compound; symmetry; system; theory; remark; estimated mean kink–kink distance for noninteracting thermal kinks at T = 25 °C [nm]; estimated mean kink–kink distance for noninteracting thermal kinks at T = 200 °C [nm]
Ni; Fm-3m; kink in the step along [011] on the (100) surface, unreconstructed, from the vicinal (11 -2 1) surface with kinks 7.3 Å apart and terraces 9.0 Å wide; LDA on rescaled PBEsol geometries; the same calculation in r2SCAN+rVV10 missed its lab check; 350; 19
copper; #225; kink in a step parallel to the [011] direction on the (100) facet, unreconstructed, from the vicinal (29 -5 3) surface with kinks 10.1 Å apart and terraces 9.1 Å wide; RPBE on rescaled PBEsol geometries; "the same calculation in r2SCAN+rVV10 missed its lab check; not converged with the slab's thickness or the k-mesh"; 9.2; 2.1